Calculated properties

| Compound | Symmetry | Case | measured | Method | Conduction band minimum below the vacuum level [eV] |
|---|---|---|---|---|---|
| CdS(10-10) surface | P6_3mc, no. 186 | CdS-terminated, with CdS beneath, from the bulk band edges | CdS (wurtzite, P63mc): electron affinity = 4.73 eV | HSE06 | 4.82 |
| P2O5 | Fdd2 | (010) surface, ending in O over P, from the bulk band edges | - | HSE06 | 5.13 |
| MgZn3S4 | Pm | (010) surface, ending in Zn2S2 over MgZnS2, from the bulk band edges | - | r2SCAN | 3.65 |
| C2CaO6Sr(010) surface | Pmc2_1, no. 26 | O-terminated, with C beneath, from the bulk band edges | - | HSE06 | 1.17 |
| O6Si2Zr(100) surface | C2/c, no. 15 | terminated by 2 O, with Si and O beneath, from the bulk band edges | - | HSE06 | 2.85 |
| Ba5O21Si8(100) surface | C2/c, no. 15 | O-terminated, with Ba beneath, from the bulk band edges | - | HSE06 | 0.96 |
| Mn2S4Sn(110) surface | Cmmm, no. 65 | terminated by half a layer of Mn, with 2 S beneath, from the bulk band edges | - | HSE06 | 3.62 |
| AlF5Tl2(100) surface | Cmcm, no. 63 | terminated by half a layer of Tl, with F beneath, from the bulk band edges | - | r2SCAN | 2.02 |